Formula; Space group; System; Method; Remark; Result
MgO; Fm3̄m; N incorporated on the O sublattice, charge state q = 0, spin S = 1/2; PBEsol (partly with r2SCAN force constants) + T-matrix and Boltzmann transport; "the same calculation in r2SCAN missed its lab check; leaves out scattering by the defect's spin or reorientation; the change in the bonds probably reaches beyond the atoms calculated; sensitive to a small gap between the defect's levels"; "n_defect for a 10% reduction in κL at 300 K 5.5e+19 cm^-3; n_defect for a 50% reduction in κL at 300 K 8.3e+20 cm^-3"
InGaZnO₄ quenched into the amorphous state at 3 K ps⁻¹; -; "O atom (of a hydroxyl; neighbours Zn at 1.99 Å (which has 4 O), Zn at 2.07 Å (4 O), Zn at 2.08 Å (5 O); H at 0.988 Å; 0.99 Å from the defect) at interstitial H (charge -1; as a hydroxyl; nearest metals Zn at 2.3 Å, Zn at 2.6 Å, Zn at 2.6 Å, In at 2.7 Å and Zn at 2.9 Å)"; r²SCAN; "such values missed their lab check; a learned potential made the glass; metals trap two of the electrons, and in HSE06 such forms are almost never as stable as charge +1; includes a lasting rearrangement of the glass"; "¹⁷O quadrupole coupling C_Q (eQV_zz/h) -4.85 MHz; EFG asymmetry parameter η 0.84"